Simulation summary

[Rh(NH3)(H2O)5]3+ (solvent: water), octahedral, S = 0
functional: B3LYP-D4/C-PCM with 12 explicit outer waters
mean length of the Rh–ammine bonds: 2.033 Å
average Rh–OH₂ bond length: 2.059 Å
number of H-bonds donated to outer-shell waters: 10
hydrogen-bond number NHB (donor: outer waters, acceptor: solute): 1